DFT results

O at the Σ17 (530)[001] symmetric tilt boundary in bcc Mo, A = 0.87 nm² per solute by DFT (PBEsol) (remark: only its sign in r2SCAN was checked against measurements) => Rice-Wang strengthening energy per solute atom (positive = strengthening, negative = embrittling), solute in its most stable site on either fracture surface -2.23 eV
interstitial oxygen atom at the commensurate interface between tetragonal WSi2(110) and the Ta-terminated (0001) surface of WC-type TaN, one solute atom per 0.71 nm², with TaN strained 3.1% and 2.3% to fit a 4:9 surface-cell match at 0.2° rotation by RPBE (remark: the same calculation in r2SCAN missed its lab check; an idealized interface, with no sites tried inside the TaN; the conductor would break within itself first) => Rice-Wang ΔW_sep per solute, solute retained on the cleaved TaN surface (< 0 embrittling) -2.83 eV
Mn at the (11-23)[1-100] symmetric tilt grain boundary in hcp Ru, one solute atom per 0.83 nm² by r2SCAN meta-GGA (remark: only its sign was checked against measurements; the host has moments that may be an artifact) => Rice-Wang strengthening energy per solute atom (positive = strengthening, negative = embrittling), solute in its most stable site on either fracture surface -0.55 eV, ΔW_sep per unit area with the solute on its preferred fracture surface, at the most stable site -0.11 J/m2
Zr_Ni at the Σ5 (210)[001] STGB of CsCl-type NiAl, A = 0.73 nm² per solute by r2SCAN meta-GGA (remark: not checked against measurements; a lower, rearranged form isn't counted; the host has moments that may be an artifact) => Rice-Wang strengthening energy per solute atom (positive = strengthening, negative = embrittling), solute in its most stable site on either fracture surface -1.77 eV, ΔW_sep per unit area with the solute on its preferred fracture surface, at the most stable site -0.39 J/m2, surface segregation energy from a substitutional site in bulk NiAl, solute at its most stable site on either fracture surface (negative if bound) -3.40 eV
H (interstitial) at the (110) RuAl // (0001) Ti coincidence interface, 1.26 nm² of interface per solute atom, supercell with 10:18 surface cells, rotation angle 5.3°, in-plane strains in Ti of -2.2% and -4.2% by DFT (PBEsol) (remark: the same calculation in r2SCAN missed its lab check; an idealized interface, with no sites tried inside the Ti; the conductor would break within itself first) => Rice-Wang ΔW_sep per solute, solute retained on the cleaved RuAl surface (< 0 embrittling) -0.30 eV
Sn-doped Rh Σ5 (210)[001] symmetric tilt grain boundary (fcc), A = 0.81 nm² per solute by DFT (PBEsol) (remark: only its sign in r2SCAN was checked against measurements) => Rice-Wang strengthening energy per solute atom (positive = strengthening, negative = embrittling), solute in its most stable site on either fracture surface -1.35 eV
Sn at the Σ5 (310)[001] symmetric tilt grain boundary in fcc Au, one solute atom per 0.54 nm² by RPBE (remark: only its sign in r2SCAN was checked against measurements) => Rice-Wang strengthening energy per solute atom (positive = strengthening, negative = embrittling), solute in its most stable site on either fracture surface -0.26 eV
Ge segregated at the Σ9 (221)[1-10] symmetric tilt grain boundary in fcc Cu, A = 0.77 nm² per solute by RPBE (remark: only its sign in r2SCAN was checked against measurements) => Rice-Wang strengthening energy per solute atom (positive = strengthening, negative = embrittling), solute in its most stable site on either fracture surface -0.49 eV
Th at the coincidence interface of Ir(111) with two sheets of graphene, one solute atom per 0.83 nm², matched at 13:16 surface cells, rotated by 13.9°, graphene strained by -0.5% and -0.5% by rev-vdW-DF2 (remark: the same calculation in r2SCAN missed its lab check; an idealized interface, with no sites tried inside the graphene) => Rice-Wang cohesion enhancement per segregant atom on the graphene fracture face (negative values indicate embrittlement) 8.06 eV
Zn at the Rh/β-Si3N4 coincidence phase boundary, (111) plane of Rh against (0001) plane of β-Si3N4, one solute atom per 1.56 nm², with Si3N4 strained 2% and 2% to fit a 25:3 surface-cell match at 30° rotation by RPBE (remark: the same calculation in r2SCAN missed its lab check; an idealized interface, with no sites tried inside the Si3N4; includes a transfer of charge that parted faces wouldn't have) => Rice-Wang ΔW_sep per solute, solute retained on the cleaved Si3N4 surface (< 0 embrittling) 0.77 eV
Sn at the coincidence interface of Cu(111) with Ru(0001), one solute atom per 0.72 nm², matched at 13:12 surface cells, rotated by 16.1°, Ru strained by -2.7% and -2.7% by r2SCAN meta-GGA (remark: this method missed its lab check; an idealized interface, with no sites tried inside the Ru; the conductor would break within itself first) => Rice-Wang ΔW_sep per solute, solute retained on the cleaved Ru surface (< 0 embrittling) -1.11 eV, change in ideal work of separation per area, solute remaining on the Ru surface -0.25 J/m2
W-site P at the symmetric tilt grain boundary with (112) boundary plane and [1-10] tilt axis in C11b WSi2, A = 0.82 nm² per solute by RPBE (remark: not checked against measurements) => solute-induced change in the work of separation per solute atom in the Rice-Wang model, solute staying where cleavage leaves it (negative = embrittling) -1.94 eV
interstitial F at the Σ5 (210)[001] symmetric tilt grain boundary in fluorite NiSi2, A = 1.30 nm² per solute by RPBE (remark: not checked against measurements; the cut leaves faces that lie above the crystal's plain ones) => solute-induced change in the work of separation per solute atom in the Rice-Wang model, solute staying where cleavage leaves it (negative = embrittling) -1.61 eV
S at the coincidence interface of Cu(111) with N-terminated wurtzite AlN(000-1), one solute atom per 0.72 nm², matched at 13:9 surface cells, rotated by 13.9°, AlN strained by -2.2% and -2.2% by r2SCAN meta-GGA (remark: this method missed its lab check; an idealized interface, with no sites tried inside the AlN; the fracture surfaces are metastable; the conductor would break within itself first; includes a transfer of charge that parted faces wouldn't have) => Rice-Wang ΔW_sep per solute, solute retained on the cleaved AlN surface (< 0 embrittling) -1.40 eV, change in Griffith work of interfacial separation due to the solute, per unit area, solute on the AlN free surface after cleavage -0.31 J/m2
boron incorporated interstitially at the coincidence phase boundary between (110)-oriented tetragonal MoSi2 and Si-terminated, (111)-oriented cubic (3C) SiC, one solute atom per 0.71 nm², with SiC strained -2% and -2.3% to fit a 4:9 surface-cell match at 0.1° rotation by r2SCAN meta-GGA (remark: this method missed its lab check; an idealized interface, with no sites tried inside the SiC; a lower, rearranged form isn't counted) => Rice-Wang ΔW_sep per solute, solute retained on the cleaved MoSi2 surface (< 0 embrittling) 0.19 eV, change in Griffith work of interfacial separation due to the solute, per unit area, solute on the MoSi2 free surface after cleavage 0.04 J/m2
Hg at the fcc Al Σ7 (321)[-111] symmetric tilt GB, A = 1.19 nm² per solute by RPBE (remark: only its sign in r2SCAN was checked against measurements) => Rice-Wang strengthening energy per solute atom (positive = strengthening, negative = embrittling), solute in its most stable site on either fracture surface -0.76 eV